Computed values

rhombohedral La4ZrSi2O12 (R-3); MACE-MPA-0 (machine-learned potential) (remark: doubtful: the cell and its end members may not have kept one structure); energy of mixing from La4Zr3O12 and La4Si3O12 in the R-3 structure 13.28 meV/atom